## Be₂SeTe (I4̄2d), +0.75% biaxial strain in the (100) plane
PBEsol results
static dielectric constant: 8

## IrRhAl₄ (C2/m)
HSE06 results
bulk modulus: 186 GPa

## CaRuCoAs₂ (I4̄m2)
HSE06 results
remark: doubtful: it relaxed to a cell whose proportions differ from the given one's by over 8%
volume: 17 Å³ per atom

## AlN (P6₃/mmc)
PBEsol results
lowest optical phonon at the zone centre (negative if imaginary): 198.3 cm⁻¹
mean lattice thermal conductivity at 300 K: 52.40 W/(m K)
lattice thermal conductivity across the c axis at 300 K: 39.35 W/(m K)
lattice thermal conductivity along the c axis at 300 K: 78.50 W/(m K)
mean lattice thermal conductivity at 300 K with a single isotope of each element: 52.43 W/(m K)
measured: AlN (P63mc): thermal conductivity 180 W/(m K) (substrate ceramic); AlN (phase not stated): thermal conductivity 173.2 W/(m K) (ceramic, sintered at 5 GPa, then annealed at 5 GPa, 970 C, 2 h; contains grain-boundary phase; density 3.318 g/cm3); AlN (wurtzite, P63mc): thermal conductivity 260 W/(m K)